Simulation summary

[optB88-vdW] double perovskite Sr2AlTaO6 (Fm-3m), Bi substituting for Sr, 1 in 8: M_tot per cell = 1 μ_B, largest on-site spin moment = 0.546 μ_B
[r2SCAN+rVV10] Ag3Cu3P2S8 (P1), Pb substituting for Ag (site 3 of 3), 1 in 6: M_tot per cell = 1 μ_B, largest on-site spin moment = 0.201 μ_B
[MGGAC] NbO₈Sc₂Ta (C2, no. 5), neutral Sc vacancy (site 1 of 2), 24-atom cell: M_tot per cell = 3 μ_B, largest on-site spin moment = 0.618 μ_B
[r2SCAN meta-GGA] CuO₆Ta₂ (P1̄, no. 2), substitutional Hf on the Ta site, 1 in 8 (remark: not the ground state): M_tot per cell = 3 μ_B, largest on-site spin moment = 0.687 μ_B
[r2SCAN meta-GGA] BaTiO3 (Amm2), Ce substituting for Ba, 1 in 6 (remark: doubtful: the moment doesn't fit the electron count, so bands are partly filled on this k-mesh): M_tot per cell = 0.751 μ_B, largest on-site spin moment = 0.938 μ_B
[BEEF-vdW] AgGaO₂ (Pna2₁, no. 33), substitutional Zn on the Ga site, 1 in 8 (remark: doubtful): M_tot per cell = 0.002 μ_B, largest on-site spin moment = 0.002 μ_B
[vdW-DF-C09] CuS₂Y (P2₁2₁2₁, no. 19), substitutional Sb on the S site (site 1 of 2), 1 in 16 (remark: doubtful): M_tot per cell = 0.238 μ_B, largest on-site spin moment = 0.073 μ_B
[r2SCAN+rVV10] WMn2Si (P4/mmm), neutral Si vacancy, 32-atom cell (remark: doubtful: the moment doesn't fit the electron count, so bands are partly filled on this k-mesh): M_tot per cell = 5.037 μ_B, largest on-site spin moment = 0.893 μ_B
[r2SCAN meta-GGA] Mg6SiO8 (Fm-3m), neutral Mg vacancy, 60-atom cell: M_tot per cell = 2 μ_B, largest on-site spin moment = 0.242 μ_B
[r2SCAN meta-GGA] AuK₃Se₂ (R3̄c, no. 167), neutral K vacancy, 24-atom cell: M_tot per cell = 1 μ_B, largest on-site spin moment = 0.086 μ_B
[r2SCAN+SOC] B₄H₁₆LiY (P4̄2m, no. 111), neutral H self-interstitial, 44-atom cell: M_tot per cell = 1 μ_B, largest on-site spin moment = 0.354 μ_B, largest orbital moment magnitude on any atom = 0.000 μ_B
[PBEsol+D3(BJ)] H6AlO4I (C2/c), Hg substituting for Al, 1 in 4: M_tot per cell = 0.999 μ_B, largest on-site spin moment = 0.211 μ_B
[r2SCAN meta-GGA] AgAlS₂ (P3m1, no. 156), substitutional Mo on the Ag site, 1 in 9: M_tot per cell = 5 μ_B, largest on-site spin moment = 3.076 μ_B
[r2SCAN+rVV10] F₂O₆P₂Ti (P3̄, no. 147), substitutional Ge on the P site, 1 in 6 (remark: doubtful: the moment doesn't fit the electron count, so bands are partly filled on this k-mesh): M_tot per cell = 0.778 μ_B, largest on-site spin moment = 0.049 μ_B
[r2SCAN+rVV10] MnO₆Y₂Zn (C2/m, no. 12), substitutional Sb on the Mn site, 1 in 4: M_tot per cell = 10 μ_B, largest on-site spin moment = 3.382 μ_B
[DFT (PBEsol)] CaH₆IrNa (F4̄3m, no. 216), neutral Na vacancy, 72-atom cell: M_tot per cell = 1 μ_B, largest on-site spin moment = 0.076 μ_B
[DFT (PBEsol)] Al₂Se₄Zn (P4̄2m, no. 111), substitutional Cu on the Zn site, 1 in 8: M_tot per cell = 0.999 μ_B, largest on-site spin moment = 0.224 μ_B
[r2SCAN+rVV10] ReOCl4 (I4), S substituting for O, 1 in 5: M_tot per cell = 5 μ_B, largest on-site spin moment = 0.606 μ_B
[PBEsol+SOC] half-Heusler GePtTi (F4̄3m, no. 216), substitutional Mo on the Ge site, 25% Mo (remark: doubtful: the moment doesn't fit the electron count, so bands are partly filled on this k-mesh): M_tot per cell = 0.630 μ_B, largest on-site spin moment = 0.406 μ_B, largest orbital moment magnitude on any atom = 0.009 μ_B
[r2SCAN+rVV10] ilmenite NiTiO3 (R-3), Mo substituting for Ni, 1 in 8 (remark: not the ground state): M_tot per cell = 16 μ_B
[DFT (PBEsol)] AsBeLi (P6₃mc, no. 186), neutral As vacancy, 72-atom cell: M_tot per cell = 1 μ_B, largest on-site spin moment = 0.092 μ_B
[r2SCAN+D3(BJ)-ATM] InN₃Sc₂ (Pmmm, no. 47), neutral Sc vacancy (site 2 of 3), 48-atom cell (remark: doubtful: the moment doesn't fit the electron count, so bands are partly filled on this k-mesh): M_tot per cell = 2.187 μ_B, largest on-site spin moment = 0.372 μ_B
[r2SCAN+D3(BJ)] Br₃Cu₂Rb (Cmcm, no. 63), substitutional Se on the Br site (4-fold site), 1 in 12: M_tot per cell = 1 μ_B, largest on-site spin moment = 0.156 μ_B
[r2SCAN meta-GGA] M'-type GdO₄Ta, substitutional Nb on the Ta site, 1 in 4: M_tot per cell = 28 μ_B, largest on-site spin moment = 6.750 μ_B